First-principles data

Task: estimate the AM05 result for orthorhombic PtNiCoFe (Pmmm) (remark: doubtful: it includes the strain energy of another functional's geometry).
Answer: mixing energy relative to FeCoNi<sub>2</sub> and FeCoPt<sub>2</sub> in the P4/mmm structure -16.18 meV atom⁻¹